Simulation summary

According to r2SCAN (on a learned potential's structures, which DFT didn't relax again where its forces were small, with any size correction from that potential's own relaxations), MnK₂O₂ [Ibam] (ion: K, by: vacancy, directions: 1) has a K vacancy migration barrier along the lowest-energy path of 0.01 eV.